| Formula | Space group | Case | expt. | Method | Remark | CBM depth below vacuum [eV] |
|---|---|---|---|---|---|---|
| (100)-oriented Zn5S2Se2Te surface | No. 44 | 6.0 Å thin film | - | r2SCAN meta-GGA | - | 3.49 |
| (110)-oriented thortveitite-type yttrium pyrosilicate surface | - | 10.8 Å thin film | - | PBE0@PBE | - | 1.40 |
| (11-20)-oriented Ga2CS surface | No. 160 | 8.8 Å thin film | - | DFT (PBEsol) | - | 4.24 |
| rhombohedral chromium tribromide | - | atomically thin sheet, 2-layer | - | HSE06 hybrid DFT | - | 4.56 |
| (110)-oriented rock-salt rubidium bromide surface | No. 225 | 14.5 Å thin film | - | HSE06 hybrid DFT | - | 1.35 |
| (001)-oriented rock-salt yttrium nitride surface | - | 14.7 Å thin film | - | DFT (PBEsol) | - | 3.17 |
| Ga2SeS | No. 164 | atomically thin sheet, 3-layer | - | HSE06@PBE | doubtful | 3.78 |
| (11-20)-oriented CuPt-ordered GaAlAs2 surface | - | 8.1 Å thin film | - | PBE+D3 | - | 4.07 |
| (010)-oriented KLaC2O6 surface | No. 8 | 5.2 Å thin film | - | DFT (PBEsol) | - | 2.08 |
| ZrSn3Se8 (zirconium tin selenide) | No. 164 | atomically thin sheet, 1 ML | - | PBE+D3(BJ) | - | 5.70 |
| LuTiO3Cl | C2/m | (100) surface, 4.8 Å film | - | DFT (PBE) | - | 4.22 |
| (110)-oriented chalcopyrite copper indium sulfide surface | - | 5.9 Å thin film | CuInS2 (chalcopyrite, I-42d): electron affinity = 4.04 eV | r2SCAN meta-GGA | - | 4.19 |
| GeBiSbTe4 | No. 160 | atomically thin sheet, 2-layer | - | HSE06@PBE | doubtful | 4.07 |
| Sn2S3Se | P21/m | sheet, 1 layer | - | r2SCAN+D3(BJ) | - | 5.15 |
| (111)-oriented antifluorite rubidium selenide surface | - | 4.6 Å thin film | - | HSE06@PBE | - | 1.20 |
| HfZrO4 (HZO) | No. 119 | (100) surface, 6.0 Å thin film | - | DFT (PBE) | - | 2.76 |
| (100)-oriented tetragonal lanthanum oxychloride surface | - | 10.3 Å thin film | - | HSE06@PBE | - | 0.62 |
| PbCaH4 (lead calcium hydride) | No. 31 | (100) surface, 7.2 Å thin film | - | r2SCAN meta-GGA | - | 3.02 |
| PbSnO2 (lead tin oxide) | No. 99 | atomically thin sheet, 1 ML | - | rev-vdW-DF2 | doubtful | 3.40 |
| SiO2 (silica) | No. 141 | (100) surface, 7.0 Å thin film | SiO2 (amorphous): electron affinity = 0.9 eV (300 K, approximate) | DFT (PBEsol) | - | 2.89 |
| Ge2Sb2Te5 (GST) | No. 2 | (100) surface, 10.2 Å thin film | - | HSE06 hybrid DFT | - | 4.31 |
| Bi2Sb2SeTe5 | Pm | sheet, 2 layers | - | HSE06 hybrid DFT | doubtful | 4.45 |
| HfZrSe4 (hafnium zirconium selenide) | No. 12 | atomically thin sheet, 1 ML | - | DFT (PBE) | - | 5.09 |
| AlGaO3 | R3c | (11-20) surface, 4.9 Å film | - | DFT (PBE) | - | 4.66 |